Calculations on PbSnS2 (Pmc21) with r2SCAN+rVV10 yield an electron DOS mass of 0.40 m0, a density of states effective mass of holes mdh of 0.66 m0, a closest approach in energy of the next band to the lowest conduction band in the vicinity of the CBM of 0.69 eV, an effective electron mass mn* in the direction of lowest mass of 0.19 m0, a maximum directional electron effective mass of 0.43 m0 and a magnitude of the exchange splitting of the conduction band edge of 0.00 eV. Calculations on SnBa2O2S2 (I4/mmm) with r2SCAN+rVV10 yield an electron DOS mass of 0.30 m0, a density of states effective mass of holes mdh of 2.94 m0, a closest approach in energy of the next band to the lowest conduction band in the vicinity of the CBM of 2.77 eV, an effective electron mass mn* in the direction of lowest mass of 0.17 m0, a maximum directional electron effective mass of 0.41 m0 and a magnitude of the exchange splitting of the conduction band edge of 0.00 eV. Calculations on Pt3Ba4Si16P4 (P-43n) with r2SCAN+rVV10, without spin-orbit coupling, at 300 K yield an electron DOS mass of 5.09 m0 and a density of states effective mass of holes mdh of 4.61 m0. With r2SCAN+rVV10, without spin-orbit coupling, at 300 K, we obtain for potassium auride (KAu) (Fm-3m) an electron DOS mass of 0.99 m0 and a density of states effective mass of holes mdh of 19.95 m0. With a calculation of effective masses (r2SCAN on HSE06's structure, without spin-orbit coupling), we obtain for thortveitite-type indium disilicate an electron DOS mass of 0.38 m0, a density of states effective mass of holes mdh of 15.29 m0, an average hole effective mass of 5.79 m0, a closest approach in energy of the next band to the lowest conduction band in the vicinity of the CBM of 3.42 eV, an effective electron mass mn* in the direction of lowest mass of 0.37 m0 and a maximum directional electron effective mass of 0.43 m0. With a calculation of effective masses (r2SCAN on HSE06's structure, without spin-orbit coupling), we obtain for Ca2Sb2O7 (Imma) an electron DOS mass of 0.35 m0, a density of states effective mass of holes mdh of 3.90 m0, an average hole effective mass of 2.29 m0, a closest approach in energy of the next band to the lowest conduction band in the vicinity of the CBM of 2.94 eV, an effective electron mass mn* in the direction of lowest mass of 0.33 m0 and a maximum directional electron effective mass of 0.38 m0. Calculations on BWO (Bi2WO6) (Pbcn) with r2SCAN, without spin-orbit coupling, at 300 K yield an electron DOS mass of 3.75 m0 and a density of states effective mass of holes mdh of 5.92 m0. With r2SCAN+rVV10, we obtain for Cd2AsBr (Pmc21) an electron DOS mass of 0.13 m0, a density of states effective mass of holes mdh of 2.51 m0, a closest approach in energy of the next band to the lowest conduction band in the vicinity of the CBM of 1.14 eV, an effective electron mass mn* in the direction of lowest mass of 0.11 m0, a maximum directional electron effective mass of 0.17 m0 and a magnitude of the exchange splitting of the conduction band edge of 0.00 eV. With r2SCAN meta-GGA, we obtain for aluminium chloride (AlCl3) (R-3c) an electron DOS mass of 0.67 m0, a density of states effective mass of holes mdh of 1.88 m0, a closest approach in energy of the next band to the lowest conduction band in the vicinity of the CBM of 2.74 eV, an effective electron mass mn* in the direction of lowest mass of 0.58 m0, a maximum directional electron effective mass of 0.78 m0 and a magnitude of the exchange splitting of the conduction band edge of 0.00 eV. Calculations on AlZnAsSe (R3m) with r2SCAN+rVV10, without spin-orbit coupling, at 300 K yield an electron DOS mass of 0.15 m0 and a density of states effective mass of holes mdh of 1.30 m0. Calculations on Si8BC8P (P3m1) with r2SCAN+rVV10, without spin-orbit coupling, at 300 K yield an electron DOS mass of 0.80 m0 and a density of states effective mass of holes mdh of 1.42 m0. Calculations on SnZn2SiN4 (Pc) with r2SCAN meta-GGA yield an electron DOS mass of 0.22 m0, a density of states effective mass of holes mdh of 1.14 m0, a closest approach in energy of the next band to the lowest conduction band in the vicinity of the CBM of 2.20 eV, an effective electron mass mn* in the direction of lowest mass of 0.22 m0, a maximum directional electron effective mass of 0.24 m0 and a magnitude of the exchange splitting of the conduction band edge of 0.00 eV. With r2SCAN meta-GGA, we obtain for Cd6MgCaBaP6 (P312) an electron DOS mass of 0.24 m0, a density of states effective mass of holes mdh of 0.83 m0, a closest approach in energy of the next band to the lowest conduction band in the vicinity of the CBM of 0.77 eV, an effective electron mass mn* in the direction of lowest mass of 0.18 m0, a maximum directional electron effective mass of 0.19 m0 and a magnitude of the exchange splitting of the conduction band edge of 0.00 eV. With a calculation of effective masses (r2SCAN on HSE06's structure, without spin-orbit coupling), we obtain for SrI2 (P42/mnm) an electron DOS mass of 0.69 m0, a density of states effective mass of holes mdh of 1.63 m0, an average hole effective mass of 1.71 m0, a closest approach in energy of the next band to the lowest conduction band in the vicinity of the CBM of 0.24 eV, an effective electron mass mn* in the direction of lowest mass of 0.40 m0 and a maximum directional electron effective mass of 0.96 m0. Calculations on Bi2Se3O10 (C2/c) with a calculation of effective masses (r2SCAN on HSE06's structure, without spin-orbit coupling) yield an electron DOS mass of 2.91 m0, a density of states effective mass of holes mdh of 9.49 m0, an average hole effective mass of 8.75 m0, a closest approach in energy of the next band to the lowest conduction band in the vicinity of the CBM of 0.09 eV, an effective electron mass mn* in the direction of lowest mass of 0.63 m0 and a maximum directional electron effective mass of 10.87 m0. Calculations on Mg2GeS4 (Pnma) with r2SCAN+rVV10 yield an electron DOS mass of 0.95 m0, a density of states effective mass of holes mdh of 1.53 m0, a closest approach in energy of the next band to the lowest conduction band in the vicinity of the CBM of 0.15 eV, an effective electron mass mn* in the direction of lowest mass of 0.51 m0, a maximum directional electron effective mass of 0.86 m0 and a magnitude of the exchange splitting of the conduction band edge of 0.00 eV. With r2SCAN meta-GGA, we obtain for Ca2OCl2 (P21/c) an electron DOS mass of 0.45 m0, a density of states effective mass of holes mdh of 10.04 m0, a closest approach in energy of the next band to the lowest conduction band in the vicinity of the CBM of 0.70 eV, an effective electron mass mn* in the direction of lowest mass of 0.42 m0, a maximum directional electron effective mass of 0.49 m0 and a magnitude of the exchange splitting of the conduction band edge of 0.00 eV. Calculations on Al2Ca3Ge3O12 (C2) with r2SCAN meta-GGA yield an electron DOS mass of 0.43 m0, a density of states effective mass of holes mdh of 5.76 m0, a closest approach in energy of the next band to the lowest conduction band in the vicinity of the CBM of 2.12 eV, an effective electron mass mn* in the direction of lowest mass of 0.42 m0, a maximum directional electron effective mass of 0.45 m0 and a magnitude of the exchange splitting of the conduction band edge of 0.00 eV. With r2SCAN+rVV10, without spin-orbit coupling, at 300 K, we obtain for Ba2Ga2GeP2N8 (Pmn21) an electron DOS mass of 0.44 m0 and a density of states effective mass of holes mdh of 3.55 m0. With a calculation of effective masses (r2SCAN on HSE06's structure, without spin-orbit coupling), we obtain for Sr2H2O (P-3m1) an electron DOS mass of 1.97 m0, a density of states effective mass of holes mdh of 0.73 m0, an average hole effective mass of 0.76 m0, a closest approach in energy of the next band to the lowest conduction band in the vicinity of the CBM of 2.43 eV, an effective electron mass mn* in the direction of lowest mass of 0.77 m0 and a maximum directional electron effective mass of 0.99 m0. With r2SCAN meta-GGA, we obtain for HfBe4N4 (I4/m) an electron DOS mass of 1.99 m0, a density of states effective mass of holes mdh of 1.69 m0, a closest approach in energy of the next band to the lowest conduction band in the vicinity of the CBM of 2.95 eV, an effective electron mass mn* in the direction of lowest mass of 0.30 m0, a maximum directional electron effective mass of 1.04 m0 and a magnitude of the exchange splitting of the conduction band edge of 0.00 eV. With a calculation of effective masses (r2SCAN on HSE06's structure, without spin-orbit coupling), we obtain for tin(IV) pyrophosphate (SnP2O7) (P63/m) an electron DOS mass of 0.64 m0, a density of states effective mass of holes mdh of 17.16 m0, an average hole effective mass of 15.30 m0, a closest approach in energy of the next band to the lowest conduction band in the vicinity of the CBM of 0.58 eV, an effective electron mass mn* in the direction of lowest mass of 0.58 m0 and a maximum directional electron effective mass of 0.70 m0. With r2SCAN+rVV10, without spin-orbit coupling, at 300 K, we obtain for Pb12Bi2Se15 (I4/m) an electron DOS mass of 0.86 m0 and a density of states effective mass of holes mdh of 0.74 m0. Calculations on SnGeS2 (Pmn21) with r2SCAN meta-GGA yield an electron DOS mass of 0.89 m0, a density of states effective mass of holes mdh of 0.84 m0, a closest approach in energy of the next band to the lowest conduction band in the vicinity of the CBM of 0.49 eV, an effective electron mass mn* in the direction of lowest mass of 0.18 m0, a maximum directional electron effective mass of 0.50 m0 and a magnitude of the exchange splitting of the conduction band edge of 0.00 eV.